DFT results

DFT (r2SCAN) predicts that the Sc-Ni-Pt-Ga compound ScNiPtGa [P-3m1] has a ρ × λ (worst axis) of 20.8 ×10⁻¹⁶ Ω m².
r2SCAN+U predicts that the silver manganese rhodium chloride AgMnRhCl<sub>6</sub> [P-31c] has an avg. spin mag. moment per Mn (own + induced) of 5 μB.
r2SCAN+rVV10 gives the francium potassium ytterbium iodide Fr<sub>2</sub>KYbI<sub>6</sub> [Fm-3m] a magnetic moment per atom of 0.0 μB per atom.
DFT (r2SCAN) gives BaMg<sub>2</sub>GeSi [I4mm] a Ba 5d PDOS at E<sub>F</sub> (states/eV/Ba atom) of 0.25, a Ge 4s PDOS at E<sub>F</sub> (states/eV/Ge atom) of 0.019, a Ge 4p PDOS at E<sub>F</sub> (states/eV/Ge atom) of 0.19 and a Si 3p PDOS at E<sub>F</sub> (states/eV/Si atom) of 0.18.
r2SCAN+rVV10 predicts that UY2K2S6 [C2/m] has an average volume per atom of 28 A^3/atom.
DFT (r2SCAN) predicts that BaSr2Zn2 [P4/mbm] has a second-order elastic constant C<sub>11</sub> of 34.8 GPa, a second-order elastic constant C<sub>12</sub> of 11.0 GPa, a second-order elastic constant C<sub>13</sub> of 15.8 GPa, a second-order elastic constant C<sub>33</sub> of 27.7 GPa, a second-order elastic constant C<sub>44</sub> of 13.2 GPa and a second-order elastic constant C<sub>66</sub> of 11.6 GPa.
r2SCAN+rVV10 predicts that LiSbOS [Pca2<sub>1</sub>] has an average net Bader charge per Li atom of 0.90 e, an average net Bader charge per Sb atom of 1.48 e, an average net Bader charge per O atom of -1.40 e and an average net Bader charge per S atom of -0.98 e.
hybrid DFT (HSE06) gives NaLiY2Cl8 [Cmmm] a calculated band gap E<sub>g</sub> of 5.3 eV.
DFT (r2SCAN) gives the 119Sn Mössbauer spectrum of SrAgSn4 [P21/m] a ⟨δ⟩ relative to CaSnO<sub>3</sub> or SnO<sub>2</sub> of 2.58 mm/s.
DFT (r2SCAN) gives Rb4CaF6 [R-3c] a formation enthalpy of -3.2 eV per atom.
r2SCAN+rVV10 gives the rubidium manganese sulfide Rb<sub>3</sub>MnS<sub>3</sub> [P2<sub>1</sub>/c] an average volume per atom of 30 A^3/atom.
DFT (r2SCAN) gives the Pt-Cu-Zn compound Pt<sub>3</sub>Cu<sub>3</sub>Zn<sub>2</sub> [Pmmm] a second-order elastic constant C<sub>11</sub> of 263 GPa, a second-order elastic constant C<sub>12</sub> of 154 GPa, a second-order elastic constant C<sub>13</sub> of 170 GPa, a second-order elastic constant C<sub>22</sub> of 260 GPa, a second-order elastic constant C<sub>23</sub> of 166 GPa and a second-order elastic constant C<sub>33</sub> of 217 GPa.
r2SCAN + spin-orbit coupling predicts that the Hf-Mn-Fe compound Hf<sub>3</sub>MnFe<sub>2</sub> [P4/mmm] has a magnetic anisotropy constant K of 5.37 MJ/m³ and a magnetocrystalline anisotropy energy of 1.1 meV per magnetic atom.
DFT (r2SCAN) predicts that the molybdenum platinum germanide Mo<sub>12</sub>PtGe<sub>3</sub> [Pmmm] has a formation enthalpy of -0.2 eV per atom.
hybrid DFT (HSE06) predicts that ordered CsI<sub>0.2</sub>Br<sub>0.8</sub> [I4/mmm] has a calculated direct band gap of 4.97 eV, a calculated band gap in the presence of spin-orbit coupling of 4.62 eV and a calculated direct gap E<sub>g</sub>,dir with spin-orbit coupling included of 4.62 eV.
DFT (r2SCAN) predicts that LaTaB4 [P6/mmm] has an absolute value of the nuclear quadrupole coupling constant of tantalum of 307 MHz, a highest Ta NQR frequency of 65.8 MHz, a V<sub>zz</sub> at the B nucleus of 0.22 ×10²¹ V/m², an asymmetry parameter of the electric field gradient at B of 0.00, an absolute value of the nuclear quadrupole coupling constant of boron of 0.215 MHz and a highest B NQR frequency of 0.107 MHz.
DFT (r2SCAN) predicts that LaRu4P3 [P4/mmm] has a 3p orbital population per P atom (occupied states) of 3.3 and an occupied P 3p band centre relative to E<sub>F</sub> of -4.94 eV.
r2SCAN+rVV10 gives RbBiZnSe3 [P21/m] an average net Bader charge per Rb atom of 0.81 e, an average net Bader charge per Bi atom of 1.18 e, an average net Bader charge per Zn atom of 0.77 e and an average net Bader charge per Se atom of -0.92 e.
DFT (r2SCAN) predicts that Ti4MoMn5 [P4/mmm] has a formation enthalpy of -0.1 eV per atom.
DFT (r2SCAN) predicts that La3Ni4Ga4 [I-43m] (remark: metallic, and in good metals electrons carry most of the heat) has a B/G of 2.44, a speed of longitudinal sound waves of 4.47 km/s, a shear wave velocity of 2.30 km/s, a mean sound velocity v<sub>m</sub> of 2.58 km/s, a Debye temperature θ<sub>D</sub> of 288 K and a minimum lattice thermal conductivity κ<sub>min</sub> of 0.71 W/(m·K).
DFT (r2SCAN) gives the nickel aluminum arsenide Ni<sub>8</sub>Al<sub>2</sub>As [Immm] a 3d orbital population per Ni atom (occupied states) of 8.9, an occupied Ni 3d band centre relative to E<sub>F</sub> of -1.93 eV, a 3p orbital population per Al atom (occupied states) of 2.6, an occupied Al 3p band centre relative to E<sub>F</sub> of -3.97 eV, a 4s orbital population per As atom (occupied states) of 1.6 and an occupied As 4s band centre relative to E<sub>F</sub> of -12.89 eV.
DFT (r2SCAN) gives the Pt-Ag-Au compound PtAgAu<sub>2</sub> [P4/mmm] a Pt 5d PDOS at E<sub>F</sub> (states/eV/Pt atom) of 0.46, an Ag 4d PDOS at E<sub>F</sub> (states/eV/Ag atom) of 0.056 and an Au 5d PDOS at E<sub>F</sub> (states/eV/Au atom) of 0.16.
DFT (r2SCAN) gives the nickel indium phosphide Ni<sub>7</sub>InP<sub>2</sub> [I4/mmm] a Bader volume averaged over Ni sites of 11.4 Å3, a Bader volume averaged over In sites of 14.4 Å3 and a Bader volume averaged over P sites of 13.0 Å3.
r2SCAN+U shifted to the HSE06 gap gives manganese selenate [Cmcm] a refractive index n<sub>a</sub> at 589 nm of 1.83, a n<sub>b</sub>(589 nm) of 1.84 and a refractive index for 589 nm light polarised parallel to the c-axis of 1.84.